First-principles data

HISS predicts that a vacancy on the Si sublattice near the nitrided SiO2/4H-SiC interface on the polar faces (3.8 Å into the 4H-SiC from interface 2, the C face, (000-1), of 4H-SiC against nitrided SiO2, at a site bonded to 4 C) (remark: one site in one model; the defect moves or rebonds away from this site; its rebonding leaves an atom further out short of a bond; the same calculation in HSE06 missed its lab check) has a (+2/+1) charge transition level above the VBM of 4H-SiC of 1.37 eV and a (+1/-1) charge transition level above the VBM of 4H-SiC of 2.22 eV.